{"compound": "O vacancy with 2 N in place of 2 O beside it near the interface of monoclinic HfO2(001) on amorphous SiO2", "system": "d = 0.7 Å from interface 1 into m-HfO2", "method": "HISS", "remark": "one site in one model; involves a charge at which two N have bonded as N2 or its anion; the defect moves or rebonds away from this site; the same calculation in HSE06 missed its lab check", "transition level above valence band of monoclinic HfO2 (+6/+5) [eV]": 0.75}